| crystal | symmetry | case | theory | remark | result |
|---|---|---|---|---|---|
| NiAs-type TiS | - | -0.8% (10-10) biaxial strain | r2SCAN meta-GGA | - | mean Fermi velocity ⟨vF⟩ 2.788 10⁵ m/s; E_strained − E_unstrained 1.427 meV atom⁻¹; half-trace of the in-plane stress tensor (compression negative) -2.028 GPa |
| Pd-Cu-Ag compound PdCu2Ag | P4/mmm | - | HSE06 hybrid DFT | doubtful | mean Fermi velocity ⟨vF⟩ 12.16 10⁵ m/s |
| Li-Y-Au-Ga compound LiYAuGa | F-43m | - | r2SCAN meta-GGA | doubtful | mean Fermi velocity ⟨vF⟩ 6.836 10⁵ m/s |
| Ba-Na-La compound BaNa2La | P4/mmm | - | BLYP | doubtful | mean Fermi velocity ⟨vF⟩ 2.616 10⁵ m/s |